When orthorhombic Y3RhIr2Al2Sn (Amm2) is calculated with DFT (r2SCAN), the electrons per atom (filled shells, Y 4d) is 2.1, the band centre from the Fermi level (filled shells, Y 4d) is -2.70 eV, the electrons per atom (filled shells, Rh 4d) is 8.5, the band centre from the Fermi level (filled shells, Rh 4d) is -2.62 eV, the electrons per atom (filled shells, Ir 5d) is 8.2 and the band centre from the Fermi level (filled shells, Ir 5d) is -2.61 eV.
We ran r²SCAN+rVV10 on orthorhombic LaSnBi (Cmcm) and found that its electrons per atom (filled shells, La 5d) is 2.2, its band centre from the Fermi level (filled shells, La 5d) is -2.05 eV, its electrons per atom (filled shells, La 4f) is 0.1, its band centre from the Fermi level (filled shells, La 4f) is -1.34 eV, its electrons per atom (filled shells, Sn 5s) is 1.4 and its band centre from the Fermi level (filled shells, Sn 5s) is -7.12 eV.
We ran DFT (r2SCAN) on PuCuIn5 (P4/mmm) and found that its electrons per atom (filled shells, Pu 6d) is 2.7, its band centre from the Fermi level (filled shells, Pu 6d) is -3.11 eV, its electrons per atom (filled shells, Pu 5f) is 5.6, its band centre from the Fermi level (filled shells, Pu 5f) is -0.89 eV, its electrons per atom (filled shells, Cu 3d) is 9.7 and its band centre from the Fermi level (filled shells, Cu 3d) is -3.64 eV.
When orthorhombic Ce2SnS5 (Pbam) is calculated with DFT (r2SCAN), the electrons per atom (filled shells, Ce 5d) is 1.7, the electrons per atom (filled shells, Ce 4f) is 1.2, the band centre from the Fermi level (filled shells, Ce 4f) is -0.36 eV, the electrons per atom (filled shells, Sn 5s) is 1.2, the band centre from the Fermi level (filled shells, Sn 5s) is -8.66 eV and the electrons per atom (filled shells, Sn 5p) is 1.9.
When ScRhPtCu (F-43m) is calculated with DFT (r2SCAN), the electrons per atom (filled shells, Cu 3d) is 9.7 and the band centre from the Fermi level (filled shells, Cu 3d) is -2.11 eV.
When monoclinic C16H18N4S2 (P21/c) is calculated with r²SCAN+rVV10, the electrons per atom (filled shells, S 3p) is 4.4 and the band centre from the valence band top (filled shells, S 3p) is -1.43 eV.
We ran DFT (r2SCAN) on YRuSn (P-62m) and found that its electrons per atom (filled shells, Y 4d) is 2.0, its band centre from the Fermi level (filled shells, Y 4d) is -2.15 eV, its electrons per atom (filled shells, Ru 4d) is 7.6, its band centre from the Fermi level (filled shells, Ru 4d) is -1.66 eV, its electrons per atom (filled shells, Sn 5s) is 1.3 and its band centre from the Fermi level (filled shells, Sn 5s) is -7.77 eV.
When tetragonal ThCr2Si2 (I4/mmm) is calculated with DFT (r2SCAN), the electrons per atom (filled shells, Th 6d) is 2.9, the band centre from the Fermi level (filled shells, Th 6d) is -3.02 eV, the electrons per atom (filled shells, Th 5f) is 0.5, the band centre from the Fermi level (filled shells, Th 5f) is -2.00 eV, the electrons per atom (filled shells, Cr 3d) is 5.0 and the band centre from the Fermi level (filled shells, Cr 3d) is -2.35 eV.
We ran r²SCAN+rVV10 on tetragonal BaSrZn2Bi4 (I4mm) and found that its electrons per atom (filled shells, Ba 5p) is 6.0, its band centre from the Fermi level (filled shells, Ba 5p) is -13.89 eV, its electrons per atom (filled shells, Zn 3d) is 10, its band centre from the Fermi level (filled shells, Zn 3d) is -7.69 eV, its electrons per atom (filled shells, Bi 6s) is 1.9 and its band centre from the Fermi level (filled shells, Bi 6s) is -10.83 eV.
When monoclinic RhGa6 (C2/c) is calculated with DFT (r2SCAN), the electrons per atom (filled shells, Rh 4d) is 8.4, the band centre from the Fermi level (filled shells, Rh 4d) is -3.20 eV, the electrons per atom (filled shells, Ga 4s) is 1.1, the band centre from the Fermi level (filled shells, Ga 4s) is -6.19 eV, the electrons per atom (filled shells, Ga 4p) is 1.9 and the band centre from the Fermi level (filled shells, Ga 4p) is -4.42 eV.
We ran DFT (r2SCAN) on orthorhombic CaCo5Ge3 (Cmcm) and found that its electrons per atom (filled shells, Co 3d) is 7.9, its band centre from the Fermi level (filled shells, Co 3d) is -2.28 eV, its electrons per atom (filled shells, Ge 4s) is 1.5, its band centre from the Fermi level (filled shells, Ge 4s) is -9.42 eV, its electrons per atom (filled shells, Ge 4p) is 3.3 and its band centre from the Fermi level (filled shells, Ge 4p) is -3.69 eV.
We ran DFT (r2SCAN) on LaAuGaAl2 (Imm2) and found that its electrons per atom (filled shells, Ga 4s) is 1.1, its band centre from the Fermi level (filled shells, Ga 4s) is -6.67 eV, its electrons per atom (filled shells, Ga 4p) is 2.3, its band centre from the Fermi level (filled shells, Ga 4p) is -3.20 eV, its electrons per atom (filled shells, Al 3p) is 2.1 and its band centre from the Fermi level (filled shells, Al 3p) is -3.12 eV.
When K3SbBr6 (P21/c) is calculated with r²SCAN+rVV10, the electrons per atom (filled shells, K 3p) is 6.0, the band centre from the valence band top (filled shells, K 3p) is -12.47 eV, the electrons per atom (filled shells, Sb 5s) is 2.0, the band centre from the valence band top (filled shells, Sb 5s) is -7.31 eV, the electrons per atom (filled shells, Sb 5p) is 2.1 and the electrons per atom (filled shells, Br 4p) is 5.6.
We ran DFT (r2SCAN) on Li6U2ZrN6 (P-31m) and found that its electrons per atom (filled shells, N 2p) is 4.2 and its band centre from the Fermi level (filled shells, N 2p) is -4.14 eV.
We ran DFT (r2SCAN) on triclinic Ba3WO6 (P1) and found that its electrons per atom (filled shells, Ba 5p) is 5.9, its band centre from the valence band top (filled shells, Ba 5p) is -10.74 eV, its electrons per atom (filled shells, W 5d) is 3.1, its band centre from the valence band top (filled shells, W 5d) is -3.74 eV, its electrons per atom (filled shells, O 2p) is 5.1 and its band centre from the valence band top (filled shells, O 2p) is -1.77 eV.
When rhombohedral NdFe3(BO3)4 (R32) is calculated with r²SCAN+U, the electrons per atom (filled shells, O 2p) is 5.0 and the band centre from the valence band top (filled shells, O 2p) is -3.17 eV.
We ran r²SCAN+rVV10 on tetragonal La4SnAs2 (I-42d) and found that its electrons per atom (filled shells, La 5d) is 2.1, its band centre from the Fermi level (filled shells, La 5d) is -2.15 eV, its electrons per atom (filled shells, La 4f) is 0.2, its band centre from the Fermi level (filled shells, La 4f) is -1.69 eV, its electrons per atom (filled shells, Sn 5s) is 1.3 and its band centre from the Fermi level (filled shells, Sn 5s) is -7.10 eV.
We ran DFT (r2SCAN) on orthorhombic CoGa3 (Pnma) and found that its electrons per atom (filled shells, Co 3d) is 8.0, its band centre from the Fermi level (filled shells, Co 3d) is -1.89 eV, its electrons per atom (filled shells, Ga 4s) is 1.1, its band centre from the Fermi level (filled shells, Ga 4s) is -6.56 eV, its electrons per atom (filled shells, Ga 4p) is 2.1 and its band centre from the Fermi level (filled shells, Ga 4p) is -4.37 eV.
We ran DFT (r2SCAN) on cubic V6NiSb (Pm-3) and found that its electrons per atom (filled shells, Sb 5p) is 3.7 and its band centre from the Fermi level (filled shells, Sb 5p) is -4.76 eV.
When PbCo2(HPO3)3 (Cm) is calculated with r²SCAN+U, the electrons per atom (filled shells, H 1s) is 1.1, the band centre from the valence band top (filled shells, H 1s) is -4.61 eV, the electrons per atom (filled shells, P 3p) is 1.5, the band centre from the valence band top (filled shells, P 3p) is -5.90 eV, the electrons per atom (filled shells, O 2p) is 5.1 and the band centre from the valence band top (filled shells, O 2p) is -3.42 eV.
When cubic V2MoRu (Fm-3m) is calculated with DFT (r2SCAN), the electrons per atom (filled shells, V 3d) is 3.8, the band centre from the Fermi level (filled shells, V 3d) is -2.48 eV, the electrons per atom (filled shells, Mo 4d) is 5.4, the band centre from the Fermi level (filled shells, Mo 4d) is -2.65 eV, the electrons per atom (filled shells, Ru 4d) is 7.2 and the band centre from the Fermi level (filled shells, Ru 4d) is -3.43 eV.
When Sr5Al6 (P-6m2) is calculated with DFT (r2SCAN), the electrons per atom (filled shells, Al 3p) is 2.7 and the band centre from the Fermi level (filled shells, Al 3p) is -1.90 eV.
When triclinic ZnInF4 (P1) is calculated with DFT (r2SCAN), the electrons per atom (filled shells, F 2p) is 5.7 and the band centre from the valence band top (filled shells, F 2p) is -4.14 eV.
When NaCl-type ThP is calculated with DFT (r2SCAN), the electrons per atom (filled shells, Th 6d) is 2.7, the electrons per atom (filled shells, Th 5f) is 0.5, the band centre from the Fermi level (filled shells, Th 5f) is -2.00 eV, the electrons per atom (filled shells, P 3p) is 3.6 and the band centre from the Fermi level (filled shells, P 3p) is -3.19 eV.